{"formula": "KNa3Pt2H4", "sg": "P-4m2", "xc": "DFT-PBEsol", "shear modulus (Hill average) [GPa]": 8.40, "Young's modulus (Hill average) [GPa]": 22.25, "elastic constant C11 [GPa]": 41.47, "elastic constant C12 [GPa]": 18.85, "elastic constant C13 [GPa]": 12.70}
{"formula": "Rh4Ni", "sg": "I4/m", "xc": "MACE-MPA-0 (machine-learned potential)", "shear modulus (Hill average) [GPa]": 122.5, "Young's modulus (Hill average) [GPa]": 318.8, "elastic constant C11 [GPa]": 401.7, "elastic constant C12 [GPa]": 185.4, "elastic constant C13 [GPa]": 209.6, "elastic constant C33 [GPa]": 384.7}